Computed values

ensemble Monte Carlo (on r2SCAN's valleys corrected by HSE06, with an input set by hand) run on chalcopyrite BeSiAs2 (I-42d, no. 122), bands: hse06, direction: fastest, kelvin: 300, field: 100, length: 50, deformation: 0.7 (remark: with an input chosen by hand) finished: MC-simulated electron mobility μn along the applied field = 1100 cm2/V·s
GGA-PBEsol run on triiron silicide (Fm-3m, no. 225) finished: average current spin polarisation with electron–phonon scattering alone = 11 %, maximum current spin polarization in any direction (electron–phonon scattering only) = 11 %, absolute value of the average spin polarisation of the phonon-limited current = 11 %
r²SCAN run on Co3CuN (Pm-3m) finished: shear modulus G = 100 GPa, modulus of elasticity in tension = 261 GPa
r2SCAN+rVV10 run on LaLuAl4 (R-3m, no. 166) finished: incompressibility = 80 GPa